First-principles data

Task: estimate the vdW-DF-cx result for LaI2 (lanthanum iodide) [P-3m1].
Answer: energy per unit area required to peel a layer from the bulk 16.1 meV Å⁻²

Task: estimate the optB86b-vdW result for YOBr [P4/nmm].
Answer: energy per unit area required to peel a layer from the bulk 19.7 meV Å⁻²

Task: estimate the r²SCAN+rVV10 result for F4H2Mg [P21/c] (orbitals: F H Mg).
Answer: energy per unit area required to peel a layer from the bulk 14.7 meV Å⁻², monolayer VBM F(s) fraction 0.0 %, F p contribution to the monolayer valence band maximum 100 %, monolayer VBM H(s) fraction 0.0 %, monolayer VBM Mg(s) fraction 0.0 % and F s-orbital character of the CBM in the freestanding monolayer 18 %

Q: What does r²SCAN+rVV10 give for HfSiTe4 [Cmc21]?
A: The energy per unit area required to peel a layer from the bulk is 22.8 meV Å⁻².